Simulation summary

aqueous conversion of [Zn(C2H3O2)2(H2O)4] (octahedral, singlet, ligand bound by 2 carboxyl O) to [Zn(C2H3O2)2(H2O)3] (octahedral, singlet, ligand bound by 3 carboxyl O), balanced by liquid water; ligand, in any protonation state: acetate
functional: ωB97M-V/SMD//B3LYP-D4 with no outer waters
remark: not checked against measurements
ΔG° at 25 °C: -8.1 kJ mol⁻¹

cubic Al3Lu (Pm-3m), interstitial carbon atom (C_i)
functional: PBEsol + defect scattering theory
remark: not checked against measurements
residual resistivity increase per at.% of defects, dilute limit: 13.1 μΩ cm per at.%

polar orthorhombic (space group No. 29) HfO2 with Zr on 25% of cation sites, the dopants arranged to fill adjacent cation planes normal to c in turn, Hf24Zr8O64 cell at zero stress, coherent polarization reversal in which polar layers become spacers and vice versa
functional: r2SCAN+rVV10
remark: this method missed its lab check; another path to the same state is lower; real films switch at far lower fields
theoretical intrinsic coercivity from the steepest slope of the polarization-reversal path, forward: 17.2 MV/cm
intrinsic coercive field from the maximum slope of the switching path, backward: 17.2 MV/cm

SiMe3(OH) adsorbed on β-Si3N4(0001) with 6.0 NH2 and 6.0 NH per nm², molecularly adsorbed at 0.67 per nm²
functional: HSE06-D3//r2SCAN+rVV10
remark: not checked against measurements
E_ads (negative for stable adsorption): -0.70 eV

H-terminated Si(110) (one H per top-layer Si atom), reaction BuSH → SBu* + H* (by S-H scission, opening one of the surface's Si-Si bonds; BuSH = butanethiol), surface cell area 1.25 nm²
functional: ωB97M-V//r2SCAN+rVV10
remark: not checked against measurements
reaction energy before product desorption, relative to the separated reactants: -0.36 eV

Y-doped wurtzite Al0.75Sc0.25N with Y on 16.7% of cation sites, film orientation (0001), -2% biaxial strain, single quasi-random Al28Sc12Y8N48 supercell, mono-domain
functional: r2SCAN+rVV10
remark: this method missed its lab check
effective thin-film piezoelectric coefficient d33,f (substrate-clamped, along the surface normal): 8.83 pm/V

Fe(NO)⁺ + CO dissociation channel of isolated Fe(CO)(NO)⁺
functional: ωB97M-V//ωB97X-D3(BJ)
remark: not checked against measurements; a ground state's spin is unsure; spin-contaminated
ΔE_diss(0 K): 1.36 eV

In-Ga-Zn oxide (amorphous, 4:1:1 metal atomic ratio), O atom (bonded to 2 In and 1 Zn; 3.92 Å from the defect) at interstitial H (charge -1; as H on metal; nearest metals In at 1.9 Å, Zn at 2.0 Å, In at 2.0 Å, Ga at 3.2 Å and In at 3.5 Å)
functional: HSE06 on r2SCAN geometries
remark: such values missed their lab check; a learned potential made the glass; usually not the lowest form at this charge
¹⁷O quadrupolar coupling constant C_Q: 5.49 MHz

cubic InAs (F-43m), calcium on an indium site at a coherent twin boundary (CTB) on (111), ortho-twin, in the -1 charge state
functional: r²SCAN
remark: not checked against measurements
dopant segregation energy at the site closest to the fault plane, taken from the side of the polar fault with the lower dopant energy, negative values meaning segregation is favored: -0.045 eV

isolated Mo(ads) on biaxially strained W(110) (ε = −3%, compressive)
functional: transition-state theory on RPBE with r2SCAN+rVV10's prefactor
remark: not checked against measurements
k_hop per path along the easiest direction (T = 25 °C): 0.39 s⁻¹
k_hop per path along the easiest direction (T = 100 °C): 140 s⁻¹
k_hop per path along the easiest direction (T = 250 °C): 120000 s⁻¹
k_hop per path along the easiest direction (T = 400 °C): 4.8e+06 s⁻¹

3C-SiC (F-43m) with P on 3.12% of the Si sites (1.5×10²¹ cm⁻³), periodic array of neutral dopants, at the undoped r2SCAN lattice, no spin-orbit coupling
functional: r²SCAN
remark: not checked against measurements
calculated band gap Eg of the undoped host: 1.720 eV

MgO, substitutional beryllium impurity at the magnesium site (Be_Mg), charge-neutral defect, Be displaced from the lattice site after relaxation
functional: r²SCAN
minimum principal value of the onsite force-constant tensor Φii of the beryllium atom: 7.6 eV/Å²
intermediate principal value of the onsite force-constant tensor Φii of the beryllium atom: 11.7 eV/Å²
largest eigenvalue of the on-site force-constant matrix of Be: 11.7 eV/Å²